FeSeBr7 (Pc) / r2SCAN+U+rVV10 shifted to the HSE06 gap / refractive index at 589 nm (nearly perpendicular to the ab plane): 2.38 / refractive index at 589 nm (at 3° from a): 2.48 / refractive index at 589 nm (along b): 2.50
Ag4Pd4Mg (I4/mmm) / DFT (r2SCAN) / reflectance (450 nm): 50 % / reflectance (550 nm): 56 % / reflectance (633 nm): 58 % / reflectance (650 nm): 59 %